* bare Mo(110), surface Mo atom (bonded to 10 Mo, and to C of the adsorbate; level with the adsorbate-free surface's top heavy atom; one of 2 alike) beside intact adsorbed benzotriazole, coverage 0.89 per nm²: PBEsol ΔSCF on r2SCAN+rVV10 geometries (remark: its lab check passed, but had no case like this) Mo 3d5/2 binding energy (referenced to the Fermi level, calibrated to one measured line) 227.63 eV, Mo 3d5/2 BE shift from the substrate signal -0.27 eV